DFT results

At the r2SCAN level, CsFO2Te (Cm, #8) shows a mean refractive index change per unit pressure of 44.19 10⁻³ per GPa, a largest stress-optical coefficient of 60.3 per TPa and a maximum acousto-optic figure of merit M_2 for longitudinal waves of 68.76 10⁻¹⁵ s³/kg. According to r2SCAN, ferroelectric LiNbO3 (R3c) has an electron effective mass m* of 1.61 mₑ. According to r2SCAN, LiNOSi (Pca21, #29) has a volume per atom of 9.8 Å³/atom. At the r2SCAN level, AgNaSb (F-43m, #216) shows a volume per atom of 24.5 Å³/atom. At the an optimally tuned hybrid (PBE-based, with a spin-orbit correction) level, Li5O6Re (C2/m, #12) shows a calculated energy difference ΔE_g between the smallest direct and fundamental band gaps using the optimally tuned (OT) hybrid of 0.09 eV. According to GW (G₀W₀@r²SCAN), K2TlAsS3 (Cm) (start: r²SCAN) has a calculated electronic band gap of 3.43 eV. At the r²SCAN+rVV10 level, Cs2UCl6 (P-3m1) (remark: the magnetic order is undecided) shows a net spin moment of 0.22 Bohr magnetons per atom. According to r2SCAN, monoclinic Ag2Mo2O7 has an E_f of -1.60 eV atom⁻¹.